Calculated properties

bare W(110) surface, reaction HfCp(NMe2)3 → C11H22HfN3* + H* (by C-H scission; HfCp(NMe2)3 = (cyclopentadienyl)tris(dimethylamido)hafnium) at a full inhibitor layer of benzenethiol (bound by PhSH → C6H5* + S* + ½ H2; 2.0 per nm²), 1.48 nm² of surface per supercell; rev-vdW-DF2//r2SCAN+rVV10 (remark: not checked against measurements; a product has no bond to the surface, and might desorb); ΔE_rxn (separated reactants → adsorbed products): -0.47 eV
hydroxylated α-Al2O3(0001) with 15.3 bridging OH/nm², reaction O-H* + O-ZrCl3* → (O)2ZrCl2* + HCl (later ligand exchange; following O-H* + ZrCl4 → O-ZrCl3* + HCl; the grafted Zr is bonded to one O and two OH of the surface), slab model with a 1.37 nm² lateral cell; ωB97M-V//r2SCAN+rVV10 (remark: not checked against measurements; other bonds change too); reaction energy including product desorption: 2.04 eV; reaction energy with products still adsorbed: 1.38 eV; product desorption energy: 0.66 eV
dimer-reconstructed Si(100)-(2×1) surface with each dimer atom capped by one F, etch step (*Si)SiF3 + F2(g) → *SiF + SiF4(g) (F2 breaking the last Si-Si back bond; once the site has reacted with 2 F2; Ge in place of one of the site's Si neighbours), periodic surface cell, 1.18 nm² in area; HSE06-D3(BJ)//r2SCAN+rVV10 (remark: not checked against measurements); E_rxn, isolated reactants to isolated products: -7.47 eV
bare Cu(111) surface, reaction MoCl5 → MoCl5* (between the inhibitors) at a full inhibitor layer of butanethiol (bound by BuSH → C4H9S* + ½ H2; 6.1 per nm²), less one molecule per cell,, 1.48 nm² of surface per supercell; rev-vdW-DF2//r2SCAN+rVV10 (remark: not checked against measurements); ΔE_rxn (separated reactants → adsorbed products): -1.00 eV
amorphous HfSiO4, reaction Hf-O + NH3 → Hf-NH2 + H-O of one molecule with one Hf-O bond, at one 2.11 Å bond picked as typical, with the attacked Hf bonded to 6 O, and the leaving O to 1 Si and 2 Hf at angles of 92° and 135° to the bond; r2SCAN+rVV10 (remark: this method missed its lab check on reaction energies; a learned potential made the glass; other bonds change too; the search is unsure in glasses with a metal; the attacked bond doesn't fully break); ΔEr with respect to the isolated gas molecule and the empty glass host (exothermic if < 0): 1.27 eV
reaction MoHOCl2* + H* → MoOCl2* + H2* on the Mo(110) surface; optB88-vdW//rev-vdW-DF2 (remark: this method puts whole depositions too far uphill; a pose with a barely broken bond is lower); reaction energy for separately adsorbed reactants and products: 0.83 eV
AlN(0001) with a mixed 3:1 NH2:NH3 termination, one group on every top Al atom, reaction NH2* + EtOH → OEt* + NH3 (EtOH = ethanol), 1.00 nm² of surface per supercell; r2SCAN+rVV10 (remark: not checked against measurements; the polar slab has an unscreened field); ΔE, separated reactants → separated products: -0.62 eV
CH3C(CH2)(O)C(CH2)CH2(a) → CH3C(CH2)(O)C(CH)CH2(a) + H(a) on the Ru(10-11) facet; rev-vdW-DF2 (remark: not checked against measurements); reaction energy for separately adsorbed reactants and products: -0.28 eV